RuI2Cl2 (space group Cmmm) was studied in r²SCAN+rVV10, where its volume equals 28.1 Å³/atom.